Computed values

## Be$_{5}$Ni$_{3}$Zr$_{4}$ (Pm), nonmagnetic calculation
r2SCAN meta-GGA results
formation energy: -0.32 eV/atom

## SrPtSb-type PtBaAs, nonmagnetic calculation
r2SCAN+rVV10 results
density: 8.79 g/cm³
cohesive energy: 4.93 eV/atom
states at Fermi level: 0.552 per eV per atom